Computed values

| formula | symmetry | system | functional | remark | result | experimental value |
|---|---|---|---|---|---|---|
| intermetallic FeNi$_{3}$Be$_{2}$ | P4/mmm | - | r²SCAN | - | magnetic moment 0.61 μB per atom | - |
| Bi$_{7}$O$_{5}$F$_{11}$ | C2 | - | r²SCAN | - | shear modulus 31 GPa; Young's modulus 81 GPa | - |
| Zr$_{5}$SnSb$_{3}$ (zirconium tin antimonide) | P6$_{3}$/mcm | (10$\bar{1}$1) face | r²SCAN | - | surface energy 1.22 J/m² | - |
| HfTi$_{3}$C$_{4}$ (hafnium titanium carbide) | Pm$\bar{3}$m | neutral vacancy on the carbon sublattice | r²SCAN | - | change of the net moment by a vacancy 0.00 μB | - |
| Sr$_{5}$Ca$_{3}$Si$_{4}$ (strontium calcium silicide) | Pm | (101) face | r²SCAN | may be polar | surface energy 0.76 J/m² | - |
| Rb$_{4}$SrI$_{6}$ (rubidium strontium iodide) | R$\bar{3}$c | (21$\bar{3}$1) face | r2SCAN+rVV10 | perhaps lowered by a distortion | surface energy 0.23 J/m² | - |
| SmRh3B | Pm-3m | - | r²SCAN | - | formation energy -0.80 eV per atom | - |
| Dy$_{5}$Si$_{2}$B$_{8}$ | P4/mbm | - | r²SCAN | - | density 7.51 g/cm³; states at Fermi level 0.28 per eV per atom | - |
| AgIn$_{3}$P$_{2}$Se$_{2}$ | P$\bar{4}$m2 | - | DD-RSH-CAM with spin-orbit coupling | - | calculated band gap 1.09 eV | - |
| Co | Im-3m | (321) surface | RPBE | - | work function 4.49 eV | Co (hcp, P63/mmc): work function 5 eV |
| Sc$_{6}$RhTe$_{2}$ (scandium rhodium telluride) | P$\bar{6}$2m | - | r2SCAN+rVV10 | - | elongation of the equilibrium shape 1.38; flatness of the equilibrium shape 1; share of the equilibrium shape on its main form of face 57 %; mean surface energy of the equilibrium shape 1.11 J/m²; formation energy of a 5 nm particle -0.685 eV per atom; sphericity of the equilibrium shape 0.93 | - |
| Ta4GaB | P4/nbm | (110) surface | r²SCAN | - | surface energy 3.18 J/m² | - |